1. In₄AgCuAu₂Te₈ in #38: PBEsol energy of mixing from AuCuIn2Te4 and AuAgIn2Te4 in the I-42m structure 2.264 meV/atom